| Formula | Space group | System | Theory | Result |
|---|---|---|---|---|
| L12 Ni3In | - | Cd_{In} defect, 1 in 8 | PBEsol | density of states within about 0.4 eV of the Fermi energy 1.183 states/eV per atom; spin polarization near the Fermi level -28.40 %; net magnetic moment of the simulation cell (spin only) 5.889 μB; maximum site-projected spin moment 0.267 μB |
| Ti2TaSi6 | C222 | neutral Ta-on-Ti antisite, 36-atom cell | SOGGA | density of states within about 0.4 eV of the Fermi energy 0.292 states/eV per atom |